transition-state theory on ωB97M(2)//PBE0-D3(BJ) predicts that the gas-phase reaction InMe2(NHiPr) → InHMe2 + HN=CMe2 (remark: not checked against measurements) has a lg(k∞/s⁻¹) at T = 200 °C of -1.0, a lg(k∞/s⁻¹) at T = 300 °C of 1.5 and a lg(k∞/s⁻¹) at T = 400 °C of 3.3.
transition-state theory on ωB97M(2)//PBE0-D3(BJ) predicts that the gas-phase reaction SiH3I → SiH2 + HI (remark: not checked against measurements; the saddle lies below the separated products) has a lg(k∞/s⁻¹) at T = 200 °C of -17.1, a lg(k∞/s⁻¹) at T = 300 °C of -11.5 and a lg(k∞/s⁻¹) at T = 400 °C of -7.5.
transition-state theory on ωB97M(2)//PBE0-D3(BJ) gives the gas-phase reaction BiH2(NiPr2) → BiH3 + iPrN=CMe2 (remark: not checked against measurements) a lg(k∞/s⁻¹) at T = 200 °C of -13.2, a lg(k∞/s⁻¹) at T = 300 °C of -8.6 and a lg(k∞/s⁻¹) at T = 400 °C of -5.3.
transition-state theory on PBE0-D3(BJ) gives the gas-phase reaction SiMe3(vinyl) → SiHMe3 + C2H2 (remark: not checked against measurements) a lg(k∞/s⁻¹) at T = 200 °C of -26.5, a lg(k∞/s⁻¹) at T = 300 °C of -19.5 and a lg(k∞/s⁻¹) at T = 400 °C of -14.5.
transition-state theory on ωB97M(2)//PBE0-D3(BJ) gives the gas-phase reaction SbH2(OtBu) → SbH2(OH) + Me2C=CH2 (remark: not checked against measurements) a lg(k∞/s⁻¹) at T = 200 °C of -12.4, a lg(k∞/s⁻¹) at T = 300 °C of -7.8 and a lg(k∞/s⁻¹) at T = 400 °C of -4.6.
transition-state theory on ωB97M-V//PBE0-D3(BJ) gives the gas-phase reaction Cu(OMe) → CuH + HCHO (remark: not checked against measurements) a lg(k∞/s⁻¹) at T = 200 °C of 1.0, a lg(k∞/s⁻¹) at T = 300 °C of 3.1 and a lg(k∞/s⁻¹) at T = 400 °C of 4.6.
transition-state theory on ωB97M-V//PBE0-D3(BJ) gives the gas-phase reaction Cu(OtBu) → Cu(OH) + Me2C=CH2 (remark: not checked against measurements; the program warned about an electronic state) a lg(k∞/s⁻¹) at T = 200 °C of -13.1, a lg(k∞/s⁻¹) at T = 300 °C of -8.5 and a lg(k∞/s⁻¹) at T = 400 °C of -5.2.
transition-state theory on ωB97M(2)//PBE0-D3(BJ) gives the gas-phase reaction InH2(NiPr2) → InH3 + iPrN=CMe2 (remark: not checked against measurements) a lg(k∞/s⁻¹) at T = 200 °C of -0.7, a lg(k∞/s⁻¹) at T = 300 °C of 1.7 and a lg(k∞/s⁻¹) at T = 400 °C of 3.5.
transition-state theory on ωB97M-V//PBE0-D3(BJ) predicts that the gas-phase reaction SeH(iBu) → SeH2 + Me2C=CH2 (remark: not checked against measurements) has a lg(k∞/s⁻¹) at T = 200 °C of -16.3, a lg(k∞/s⁻¹) at T = 300 °C of -11.0 and a lg(k∞/s⁻¹) at T = 400 °C of -7.2.
transition-state theory on CCSD(T)//PBE0-D3(BJ) gives the gas-phase reaction GeH4 → GeH2 + H2 (remark: not checked against measurements) a lg(k∞/s⁻¹) at T = 200 °C of -8.5, a lg(k∞/s⁻¹) at T = 300 °C of -4.5 and a lg(k∞/s⁻¹) at T = 400 °C of -1.6.
transition-state theory on r²SCAN-D4//PBE0-D3(BJ) predicts that the gas-phase reaction Zn(nPr)2 → ZnH(nPr) + propene (remark: not checked against measurements) has a lg(k∞/s⁻¹) at T = 200 °C of -4.7, a lg(k∞/s⁻¹) at T = 300 °C of -1.5 and a lg(k∞/s⁻¹) at T = 400 °C of 0.7.
transition-state theory on ωB97M(2)//PBE0-D3(BJ) predicts that the gas-phase reaction Zr(NHiPr)(NMe2)3 → Zr(NH2)(NMe2)3 + propene (remark: not checked against measurements) has a lg(k∞/s⁻¹) at T = 200 °C of -18.5, a lg(k∞/s⁻¹) at T = 300 °C of -13.0 and a lg(k∞/s⁻¹) at T = 400 °C of -9.1.
transition-state theory on CCSD(T)//PBE0-D3(BJ) predicts that the gas-phase reaction Se(OEt)2 → Se(OH)(OEt) + C2H4 (remark: not checked against measurements) has a lg(k∞/s⁻¹) at T = 200 °C of -13.6, a lg(k∞/s⁻¹) at T = 300 °C of -8.8 and a lg(k∞/s⁻¹) at T = 400 °C of -5.4.
transition-state theory on ωB97M(2)//PBE0-D3(BJ) gives the gas-phase reaction GeCl3(NEt2) → GeCl3(NHEt) + C2H4 (remark: not checked against measurements) a lg(k∞/s⁻¹) at T = 200 °C of -20.1, a lg(k∞/s⁻¹) at T = 300 °C of -14.3 and a lg(k∞/s⁻¹) at T = 400 °C of -10.1.
transition-state theory on ωB97M-V//PBE0-D3(BJ) gives the gas-phase reaction Pb(NEtMe)2 → Pb(NHMe)(NEtMe) + C2H4 (remark: not checked against measurements) a lg(k∞/s⁻¹) at T = 200 °C of -14.5, a lg(k∞/s⁻¹) at T = 300 °C of -9.6 and a lg(k∞/s⁻¹) at T = 400 °C of -6.1.
transition-state theory on ωB97M(2)//PBE0-D3(BJ) predicts that the gas-phase reaction PH2(NEtMe) → PH3 + MeN=CHMe (remark: not checked against measurements) has a lg(k∞/s⁻¹) at T = 200 °C of -24.6, a lg(k∞/s⁻¹) at T = 300 °C of -18.0 and a lg(k∞/s⁻¹) at T = 400 °C of -13.3.